DFT results

monoclinic Br6 Cs1 In1 Mn2 (C2/c, #15) by r²SCAN+U+rVV10 => volume per atom 34.6 A^3/atom
trigonal Ni1 O6 Te1 Zr1 (P-31c, #163) by r²SCAN+U => volume per atom 11.7 A^3/atom
Li2BaSnTe4 (I-42m) by r²SCAN+rVV10 => volume per atom 33.2 A^3/atom
monoclinic Al2 In3 La2 (C2/m, #12) by r2SCAN meta-GGA => volume per atom 25.9 A^3/atom